DFT results

At the SevenNet-l3i5 (machine-learned potential) level, the NiAs-type MgTe (10-10) surface (film thickness 10.9 Å) shows a surface energy γ of 0.30 J/m2. At the HSE06@PBE level, N at the O position (NO) (site 3 of 3) in GeSi2O6 (C2) (x_N = 2.78%) (remark: doubtful) shows a computed largest spacing between adjacent energy levels near the Fermi level of 3.109 eV. At the PBE0@PBE level, the zinc-blende AlP (110) surface (F-43m) (film thickness 5.8 Å) shows a computed Eg^dir of 1.922 eV. Experimentally, bulk AlP (zincblende, F-43m) has a smallest direct gap of 3.62 eV (300 K, excitonic gap, photoluminescence). According to r2SCAN, MgCdAlIn3S8 (R3m) has a volume per atom of 21.9 Å³/atom. At the WC level, Ga4PAsSb2 (P1) shows an electronic density of states near the Fermi level (within about 0.4 eV) of 0.045 states/eV per atom. At the rVV10 level, a neutral Cl interstitial in beta-MgCl2 (P-3m1) (under +1% of biaxial strain in the (0001) plane, 72-atom cell) shows a net magnetic moment of the simulation cell (spin only) of 1 μB and a maximum atom-resolved spin moment of 0.484 μB. According to PBE+D3(BJ), InGaSSe (Cm) has a cell length a of 19.59 Å, a b-axis length of 3.813 Å, a lattice parameter c of 13.23 Å, a crystal density of 4.846 g cm⁻³, a nearest-neighbor distance averaged over all atoms of 2.459 Å and a ∠(a, c) of the conventional cell of 124.9 °. According to AM05, Ag2Ni2Cd3Sn3 (Pm) (remark: doubtful: it includes the strain energy of another functional's geometry) has a formation enthalpy of -0.03 eV per atom. At the PBEsol level, the Al2GaAs3 (100) surface (I-4m2) (film thickness 4.0 Å) shows a computed energy band gap of 1.75 eV. At the r2SCAN level, a sheet of 1T-HfSe2 (P-3m1) (2 layers) shows a computed energy band gap of 0.77 eV. When HfSe2 (P-3m1) is measured, the band gap is 1.13 eV (n-type). At the PBEsol level, TiCrC2 (R-3m) shows an electronic density of states near the Fermi level (within about 0.4 eV) of 0.558 states/eV per atom. At the r2SCAN level, a neutral Ni interstitial (Ni_i) in hexagonal perovskite RbNiCl3 (30 atoms per supercell) shows a net magnetic moment of the simulation cell (spin only) of 12 μB and a maximum atom-resolved spin moment of 1.567 μB. At the PBEsol level, PbSb2O6-type CaSb2O6 shows a formation enthalpy of -1.97 eV per atom. At the PBEsol level, K2WBrCl5 (I4mm) shows a computed energy band gap of 0.00 eV. At the PBEsol level, P at the Ge position (PGe) (site 2 of 2) in ordered Ge0.375Si0.625 (Pmm2) ((001)-oriented, in-plane biaxial strain of +1.5%, 1 of 12 sites doped) shows a ΔE_sub of 0.27 eV. According to r2SCAN, a (001) film of CsI (about 8 Å thick, with K for the outermost Cs) has an EA of 1.48 eV.